Within r2SCAN+SOC, Ti3V3C2N4 (P3m1) is found to have an E_f of -1.33 eV/atom.
Within BLYP, Cs2PbZn2Te4 (C2/m) (remark: doubtful: it includes the strain energy of another functional's geometry) is found to have an E_f of -0.69 eV/atom.
Within r2SCAN+rVV10, the Sc-Ti-Pd compound ScTiPd2 (P4/mmm, #123) is found to have an E_f of -0.68 eV/atom.
the Ba-Au-Ga compound Ba2Au3Ga (Pmm2, #25) was studied in BLYP, where its E_f equals -0.85 eV/atom.